At the r2SCAN+SOC level, Ti3TaMo8 (0 0 1) (space group #71) (d_slab = 4.8 Å) (remark: doubtful: it includes the strain energy of another functional's geometry) shows a surface energy per unit area of 3.77 J/m^2.
At the PBEsol level, CoAl (0 0 1) (space group #198) (d_slab = 9.1 Å) shows a surface energy per unit area of 2.35 J/m^2.
At the HSE06 level, orthorhombic RuB2 (1 1 0) (d_slab = 9.7 Å) shows an average DOS within approximately ±0.2 eV of the Fermi level of 0.221 states/eV per atom.
According to r2SCAN+D3(BJ), an aluminum substitutional on gallium (AlGa) in Ti2GaC (space group #160) (x_Al = 14.3%) has an average DOS within approximately ±0.4 eV of the Fermi level of 0.374 states/eV per atom.
At the r2SCAN+SOC level, the (110) surface of Y3Ru2Zn (space group P4/mmm) (7.2 Å film) shows an average DOS within approximately ±0.2 eV of the Fermi level of 0.930 states/eV per atom.
According to PBEsol, NaLi3NpO5 (space group #8) has a K0 of 64 GPa.
At the SevenNet-0 (machine-learned potential) level, Nb2NiAs (space group P21/m) shows a lowest optical phonon frequency at Γ (imaginary shown as negative) of 89.81 cm⁻¹.
According to PBEsol, SrIn5 (10-10) (space group #191) (d_slab = 13.4 Å) has a work function Φ of 4.04 eV.
According to PET-OMat-S (machine-learned potential), Sc3RhNi2SiGe2 (space group #38) has a volume of 15.7 A^3/atom.
According to SevenNet-l3i5 (machine-learned potential), an aluminum substitutional on gallium (AlGa) (site 3 of 3) in LaGa3 (space group #12) (substitution level 1/24) has a substitutional energy of 0.12 eV.
According to PBEsol, the (10-10) surface of Ti3W3Al2 (space group R32) (10.2 Å film) has a work function Φ of 4.06 eV.
At the LDA level, a two-dimensional (2D) nanosheet of Ca2CdI6 (space group #162) (layer number N = 1) shows an orientationally averaged effective hole mass (harmonic average) of 0.759 m_0.
According to r2SCAN+SOC, a calcium substitutional on strontium (CaSr) in Sr2Mg4SnGe3 (space group #21) (substitution level 1/6) (remark: doubtful) has an average DOS within approximately ±0.4 eV of the Fermi level of 0.175 states/eV per atom.
According to r²SCAN, a neutral La vacancy (site 1 of 3) in La5Pt2Sn (space group Fmmm) (32-atom cell, from the pure elements) has a ΔEf of 1.04 eV.
At the r²SCAN level, Ir4Co8NiPt (space group #5) shows a magnetic moment of 1.45 Bohr magnetons per atom.
According to PBEsol, Ca2MgRh3 (space group #194) has an average DOS within approximately ±0.4 eV of the Fermi level of 0.885 states/eV per atom, a Hill shear modulus of 30.13 GPa, a VRH-averaged elastic modulus E of 82.18 GPa, an elastic stiffness c11 of 169.0 GPa, an elastic stiffness c12 of 89.18 GPa and an elastic stiffness c13 of 58.44 GPa.